Computed values

Interstitial Ga in InGaZnO4 (space group P2/m) (Ga and Zn ordered in rows, charge +2, spin 1/2, about Cs symmetry, nucleus: Ga with 5 O at 1.86 to 2.03 Å, 4.85 Å from the atom with the most spin) was studied in DD-PBE0 on HSE06 geometries (remark: this charge is never the stable one; the isotropic part lacks core polarization), where its Fermi contact term for ⁶⁹Ga equals 44.3 MHz and its anisotropic part (A∥ − a_iso)/2 of the ⁶⁹Ga hyperfine interaction equals 1.07 MHz. Within HSE, interstitial N in wurtzite gallium nitride (charge 0, spin 1/2, about Cs symmetry, nucleus: Ga with 4 N at 1.90 to 1.93 Å, 1.9 Å from the atom with the most spin) (remark: the isotropic part lacks core polarization) is found to have a Fermi contact term for ⁶⁹Ga of -75.0 MHz and an anisotropic part (A∥ − a_iso)/2 of the ⁶⁹Ga hyperfine interaction of -3.26 MHz. Within r2SCAN on HSE06 geometries, F substituting for As in zinc-blende gallium arsenide (charge +1, spin 1/2, about Cs symmetry, nucleus: Ga with 3 As at 2.40 to 2.42 Å, 4.21 Å from the atom with the most spin) (remark: this charge is never the stable one; the isotropic part lacks core polarization; in a test radical the isotropic part was over 25% off the all-electron value) is found to have a Fermi contact term for ⁶⁹Ga of 45.4 MHz and an anisotropic part (A∥ − a_iso)/2 of the ⁶⁹Ga hyperfine interaction of 16.7 MHz. Within DD-PBE0 on HSE06 geometries, the F–vacancy complex (F_O–Va_Ga) in monoclinic gallium oxide (charge +1, spin 3/2, on the Ga site with 4 O at a mean 1.84 Å and the O site with 3 Ga at a mean 1.91 Å, about Cs symmetry, nucleus: Ga with 6 O at 1.91 to 2.12 Å, 4.51 Å from the atom with the most spin) (remark: the ground state is unsure; the isotropic part lacks core polarization) is found to have a Fermi contact term for ⁶⁹Ga of -26.8 MHz and an anisotropic part (A∥ − a_iso)/2 of the ⁶⁹Ga hyperfine interaction of 0.43 MHz.